First-principles data

The reaction MoCl5 → MoCl4* + Cl* (opening one of the surface's Si-N bonds) on non-crystalline Si3N4 with areal densities of 4.3 F and 4.3 NH per square nanometre (1.16 nm² cell) was studied in r2SCAN+rVV10 (remark: its edge-sharing tetrahedra may be unusually reactive; one patch of a glass that a learned potential made; the slab has a lower form), where its Mo–N bond length of the newly formed bond in the product equals 1.91 angstrom and its Cl–Si bond length of the newly formed bond in the product equals 2.05 angstrom.
The reaction Mo(MeCp)(CO)2(NO) → Mo(MeCp)(CO)(NO)* + CO (Mo(MeCp)(CO)2(NO) = dicarbonyl(methylcyclopentadienyl)(nitrosyl)molybdenum) on AlN(0001) with three NH2 and one NH3 per four surface Al atoms (1.00 nm² cell) was studied in r2SCAN+rVV10 (remark: the polar slab has an unscreened field), where its Mo–N bond length of the newly formed bond in the product equals 2.41 angstrom.